Computed values

Formula, Symmetry, Theory, Volume [Å³ per atom]
Pb3S2Te, "C2/m, no. 12", PET-OMAD-S (machine-learned potential), 28